With LAK on r2SCAN geometries, we obtain for an In atom (bonded to 5 O; 3.39 Å from the defect) at an O vacancy holding one H (charge +1; as H on metal; the missing O was bonded to 3 In; nearest metals In at 2.0 Å, In at 2.3 Å, In at 2.3 Å, Zn at 3.0 Å and In at 3.4 Å) in amorphous In-Zn oxide (In:Zn = 5:1) (remark: such values missed their lab check, which had only other elements; a learned potential made the glass) a ¹¹⁵In NMR quadrupolar coupling parameter C_Q of -128 MHz.